Calculated properties

Calculations on a free-standing 0.77 nm thick (100) film of NiSi (Pnma) (12 atomic layers, both faces Si-terminated and cut 0.87 Å above the next Ni layer, with 5.4 N atoms/nm² adsorbed in an ordered layer on the top face, 300 K, current along [001]) with RPBE on rescaled r2SCAN geometries (remark: not checked against measurements; partly reconstructed from the ideal cut) yield a ballistic conductance normalised to width of 2.48 G₀/nm, a ballistic conductance normalised to cross-sectional area of 0.246 ×10¹⁵ S/m², a (G_bal/A)/(G_bal/A)_bulk of 0.503, a σ/σ_bulk (same constant τ) of 0.236 and a ballistic conductance normalised by that of the bare film for the same transport direction of 0.641.
Calculations on amorphous Mo72N18O10 (a-Mo72N18O10) (liquid-quenched) with GGA-PBEsol (remark: a learned potential made the glass) yield an electronic DOS N(ε_F) per atom of 0.62 states/(eV atom).
With transition-state theory with Eckart tunneling on PW6B95-D3(BJ)//ωB97X-D3(BJ), we obtain for the gas-phase protolysis WF6 + HI → WF5I + HF (remark: the same calculation in ωB97M-V missed its lab check on rates; part of the path wasn't followed, so the barrier may be higher) a log10 k at 100 °C (high-pressure limit, k in cm³ molecule⁻¹ s⁻¹) of -29.6, a log10 k at 200 °C (high-pressure limit, k in cm³ molecule⁻¹ s⁻¹) of -26.0, a log10 k at 300 °C (high-pressure limit, k in cm³ molecule⁻¹ s⁻¹) of -23.6 and a log10 k at 400 °C (high-pressure limit, k in cm³ molecule⁻¹ s⁻¹) of -22.0.
Calculations on an O atom (bonded to 1 In, 1 Ga and 2 Zn; 2.87 Å from the defect) at interstitial H (charge +1; as a hydroxyl; nearest metals Zn at 2.5 Å, Zn at 2.5 Å, In at 2.6 Å, Zn at 2.7 Å and Ga at 3.1 Å) in a-InGaZnO4 with LAK on r2SCAN geometries (remark: such values missed their lab check; a learned potential made the glass; includes a lasting rearrangement of the glass; the sign means little, as η is near 1) yield a C_Q(¹⁷O) of 2.04 MHz.